Computed values

r2SCAN meta-GGA run on ordered Hf0.5Zr0.5O2 [Pc], lanthanum–scandium defect pair (La_Zr–Sc_Hf), an ordered alloy, in its lowest form at each charge (remark: the pair may not be bound; its two charges lie on unlike sites or axes; not checked against measurements) finished: (0/−2) charge transition level above the VBM = 0.47 eV, pressure coefficient of the (0/-2) charge transition level with respect to the valence band edge = 5 meV/GPa, pressure coefficient of the depth of the (0/-2) charge transition level below the conduction band edge = 8 meV/GPa
HSE06 on r²SCAN geometries run on amorphous Ga-Zn oxide (Ga:Zn = 1:1), O atom (bonded to 2 Ga and 1 Zn; 2.90 Å from the defect) at interstitial H (charge -1; as H on metal; nearest metals Ga at 1.6 Å, Ga at 2.5 Å, Zn at 2.7 Å, Ga at 2.8 Å and Zn at 3.0 Å) (remark: such values missed their lab check; a learned potential made the glass; usually not the lowest form at this charge; includes a lasting rearrangement of the glass) finished: ¹⁷O NMR quadrupolar coupling parameter C_Q = 5.28 MHz
r²SCAN-D4//ωB97X-D3(BJ) run on gas-phase dissociative ionization e⁻ + MnCp(CO)(NH3) → MnCp(CO)⁺ + NH3 + 2 e⁻ (remark: not checked against measurements; a ground state's spin is unsure) finished: thermochemical threshold at 0 K = 7.24 eV
optB88-vdW//rev-vdW-DF2 run on SiCl4* → SiCl3* + Cl* on Br-precovered, Si-terminated Mo3Si(110) (7.4 Br/nm²), 1.35 nm² cell (remark: the same calculation in rev-vdW-DF2 missed its lab check on clean surfaces' barriers; the saddle has no imaginary mode on a rigid slab; the layer rearranges into a higher form than its reference, and a lower one may exist; a lower path may have been missed) finished: intrinsic activation energy of the surface step, from the adsorbed reactant = 2.56 eV, transition-state level on the energy profile, with the gas-phase reactant as zero = 2.08 eV
DFT (PBEsol) run on 3C-SiC [F-43m], Cu on C's site, charge +2, 1 unpaired electron (remark: rough, as its electronic state depends on the k-points) finished: Cu–Si interatomic distance (3 closest Si neighbours) = 2.20 Å, Cu–Si distance (4th nearest Si atom) = 2.22 Å
r²SCAN+rVV10 run on β-Si3N4(0001) with surface group densities of 6.0 nm⁻² for NH2 and 6.0 nm⁻² for NH, etch step (*N)2(*NH)Si(SH) + HCl(g) → (*N)2(*NH)SiCl + H2S(g) (HCl replacing SH), 1.50 nm² cell finished: highest occupied orbital energy of the initial slab on the absolute vacuum scale = -4.55 eV, vacuum-referenced lowest unoccupied eigenvalue of the slab prior to the step = -0.64 eV, E_HOMO − E_vac of the slab (after the step, any gaseous product desorbed) = -4.51 eV, lowest unoccupied energy level of the slab relative to vacuum after the reaction step and removal of any gaseous product = -0.60 eV
DFT (PBEsol) run on hydroxylated α-Al2O3(0001) surface with 15.3 bridging OH groups per nm², band of the antisymmetric Al-O stretch of OH bonded to two Al (mixed with the bend of OH bonded to two Al; one mode per cell) at the reacting site before the step O-H* + (O)2HfCl2* → (O)3HfCl* + HCl (earlier: HfCl4 binds at O-H and loses Cl as HCl, then the grafted group loses Cl as HCl to another O-H), 1.4 nm² cell (remark: such values missed their lab check in r2SCAN+rVV10; less sure, as it couples to atoms that were held) finished: harmonic normal-mode frequency = 601 cm^-1
r²SCAN with semicore states run on a-In-Zn-O (cation ratio In:Zn = 1:3), O atom (bonded to 3 In and 1 Zn at 2.03 to 2.27 Å), defect-free, quenched sample 5 (remark: such values missed their lab check; a learned potential made the glass) finished: ¹⁷O NMR quadrupolar coupling parameter C_Q = 1.63 MHz
harmonic transition-state theory on optB88-vdW//rev-vdW-DF2 run on the reaction N2O* → NO* + N* on Mo(110) precovered with 1.1 PhMe per nm², 1.75 nm² cell (remark: the same calculation in rev-vdW-DF2 missed its lab check on clean surfaces' barriers; an adsorbed state may be short-lived; it may split as it lands) finished: log10(k_f/s⁻¹) at 200 °C = 13.0, log10(k_f/s⁻¹) at 300 °C = 13.1, log10(k_f/s⁻¹) at 400 °C = 13.1
harmonic transition-state theory on RPBE//rev-vdW-DF2 run on reaction Rh(MeCp)* + O* → Rh* + cyclo[C(CH3)(O)CHCHCHCH]* on Rh(100) (remark: a ligand is bound by another atom than usual; an adsorbate's ring lies on the surface, and has nearly left its metal; the saddle is only one stage's, and another may be higher; DFT didn't follow the whole path) finished: base-10 logarithm of the per-site forward rate constant in s⁻¹ at 200 °C and unit coverages = -3.3, base-10 logarithm of the per-site forward rate constant in s⁻¹ at 300 °C and unit coverages = -0.5, base-10 logarithm of the per-site forward rate constant in s⁻¹ at 400 °C and unit coverages = 1.4
optB88-vdW on rev-vdW-DF2 geometries run on clean GaN(10-10) surface, ordered monolayer of the phosphonic acid C7H9O3P (R-PO(OH)2 → RPO3H* + H*, R = benzyl, H* on a surface anion), 2.43 molecules per nm², 2 per cell (remark: not checked against measurements; protons moved, so the layer isn't quite the equation's product) finished: per-molecule reaction energy ΔE_r (from the uncoated surface and gaseous reactant, ΔE_r < 0 favorable) = -6.03 eV
HSE06 hybrid DFT run on baddeleyite (ZrO2), zirconium-site nickel (Ni_Zr), net spin 2 μB at charge +2 and 1 μB at charge +1, in a metastable form at charge +1 (remark: the same atoms are lower as another defect; such values missed their lab check) finished: emission bandwidth at 0 K for electron capture by a center of charge +2 = 0.47 eV
HSE06 on r²SCAN geometries run on amorphous oxide with a metal composition of In:Ga:Zn = 2:1:1, O atom (bonded to 1 In and 2 Ga; to 1 In, 1 Ga and 1 Zn without the defect; 2.08 Å from the defect) at an O vacancy (charge +2; the missing O was bonded to 1 In, 2 Ga and 1 Zn; nearest metals Ga at 2.1 Å, Ga at 2.3 Å, In at 2.7 Å, Ga at 3.0 Å and Zn at 3.0 Å) (remark: such values missed their lab check; a learned potential made the glass; includes a lasting rearrangement of the glass) finished: ¹⁷O NMR quadrupolar coupling parameter C_Q = 6.51 MHz
ωB97X-D3(BJ) run on exchange reaction SiCl2(CH2CH3)2(g) + Zn(C2H5)2(g) → SiCl(CH2CH3)3(g) + Zn(C2H5)Cl(g) finished: Si-C bond length in the first product (bond formed by the reaction) = 1.87 Å, Mayer bond order of the first product's new silicon–carbon bond = 1.10, Hirshfeld charge of Si in the first product = 0.37 e, d(Zn–Cl) of the new bond in the second product = 2.11 Å, MBO(Zn–Cl) for the new bond in the second product = 1.02, net charge on Zn in the second product from Hirshfeld population analysis = 0.50 e
r²SCAN+rVV10 on r²SCAN geometries run on an extra Ti atom in hydrogenated amorphous silicon nitride (SiN:H) with 20% H, charge +1, mean over cells (remark: not checked against measurements; the glass is a bond-switching model; charge or spin leaves the guest in some cells; a lower path may be missing) finished: diffusion barrier for 10 Å of travel starting at the global-minimum site = 3.46 eV
transition-state theory on r²SCAN+rVV10 run on amorphous Ta3N5, reaction Ta-N + H2 → Ta-H + H-N of one molecule with one Ta-N bond, at one 2.2 Å bond picked for a low transition state and for a low product, with the attacked Ta bonded to 6 N, and the leaving N to 3 Ta at angles of 94° and 172° to the bond (remark: not checked against measurements; a learned potential made the glass; the search is unsure in glasses with a metal; the attacked bond doesn't fully break; no tunnelling or back reaction) finished: decadic logarithm of the rate coefficient in s⁻¹ for a molecule in the site neighbouring the bond at 400 °C = 11.0, log₁₀ k_eff (effective rate per bond in s⁻¹, equilibrium with 1 bar gas, 400 °C) = 0.6, decadic logarithm of the rate coefficient in s⁻¹ for a molecule in the site neighbouring the bond at 900 °C = 11.6, log₁₀ k_eff (effective rate per bond in s⁻¹, equilibrium with 1 bar gas, 900 °C) = 3.1
HSE06 hybrid DFT run on BN [F-43m], Ni on B's site, charge +1, spin 1, about Cs symmetry, nucleus: Ni with 4 N at 1.77 Å, part of the defect and with the most spin finished: ∫(ρ↑ − ρ↓) dV over the atom's Voronoi cell = 1.368 electrons, N_s↑ − N_s↓ in the atom's PAW sphere = 0.001 electrons, integrated p spin density inside the atomic PAW sphere = 0.090 electrons, integrated d spin density inside the atomic PAW sphere = 1.207 electrons
r²SCAN with semicore states run on a-Ga-Zn-O (cation ratio Ga:Zn = 5:1), O atom (bonded to 3 Ga and 1 Zn at 1.83 to 2.44 Å), defect-free, quenched sample 3 (remark: such values missed their lab check; a learned potential made the glass) finished: ¹⁷O NMR quadrupolar coupling parameter C_Q = 4.27 MHz
r²SCAN+rVV10 run on clean Al(111) surface, band of the antisymmetric Al-O stretch of O bonded to three Al (the lower in wavenumber of 2 such; one mode per cell) at the reacting site after the step MoO2Cl2 → MoOCl2* + O*, 1.1 nm² cell (remark: such values missed their lab check in r2SCAN+rVV10; the product may have lower forms) finished: harmonic normal-mode frequency = 549 cm^-1
r²SCAN-D4/SMD//B3LYP-D4 run on the aqueous cleavage of the Si-N bond of Si(OH)3-NH2 (a cluster model of silicon nitride) by H3PO4, 6 further explicit waters, etchant at 1 mol/L, associative path (remark: this method missed its lab check) finished: G(reactant complex) − G(separated reactants) at 25 °C = -13.8 kJ mol⁻¹, relative Gibbs energy of the intermediate adduct (25 °C, separated reactants taken as zero) = -33.5 kJ mol⁻¹, ΔG_TS2 relative to the free reactants (Si-N breaking, T = 25 °C) = -4.3 kJ mol⁻¹, Gibbs free energy change from the separated reactants to the product complex at 25 °C = -72.6 kJ mol⁻¹
r²SCAN+rVV10 run on hydroxylated m-HfO2(-111), OH_t = 2.3 nm⁻² and OH_br = 2.3 nm⁻² (t = terminal, br = bridging), reaction O-H* + Ga(NMe2)3 → O-Ga(NMe2)2* + HNMe2 (first ligand exchange), 1.31 nm² cell (remark: the reference surface relaxed to a lower form; the surface rearranged as it relaxed) finished: Ga–O distance for the bond formed in the reaction, in the product = 1.93 Å
TASK run on Si vacancy near the SiO2/relaxed Si0.5Ge0.5(001) interface, 1.8 Å into the Si0.5Ge0.5 from interface 2, at a site bonded to 1 Ge + 1 O + 2 Si (remark: one site in one model; one charge is only metastable; the defect moves or rebonds away from this site; includes a wider rearrangement of the stack; the same calculation in HSE06 missed its lab check) finished: (+2/+1) charge transition level above the VBM of Si0.5Ge0.5 = -0.58 eV
HSE06 on r²SCAN geometries run on a-In-Ga-O (cation ratio In:Ga = 3:1), In atom (with a share of the trapped electrons; neighbours O at 2.14, 2.16, 2.33 and 2.48 Å; nearest metal In at 2.90 Å; 4.56 Å from the defect) at interstitial H (charge -1; as a hydroxyl; nearest metals Ga at 2.4 Å, In at 2.4 Å, In at 2.5 Å, In at 2.7 Å and In at 3.5 Å) (remark: such values missed their lab check, which had only other elements; a learned potential made the glass; metals trap two of the electrons, and in HSE06 such forms are almost never as stable as charge +1; includes a lasting rearrangement of the glass) finished: C_Q (e²qQ/h) of ¹¹⁵In = -439 MHz, η (EFG) = 0.23
harmonic transition-state theory on rev-vdW-DF2 run on elementary step Si3H8* → SiH3SiH2SiH2* + H* on CoSi2(111) (Si termination) with CH2CHCH2 pre-adsorbed at 6.3 per nm², 1.12 nm² cell (remark: this method missed its lab check on clean surfaces' barriers; the barrier may be too high, as the path starts above the reactants' lowest state; the surface itself rearranges; the layer rearranges into a higher form than its reference, and a lower one may exist; the search may have missed a lower arrangement of the layer; a lower path may have been missed; only an estimate, as no saddle converged) finished: log₁₀ of the reaction probability per gas-surface collision at 300 °C, without blocking by the layer = -14.1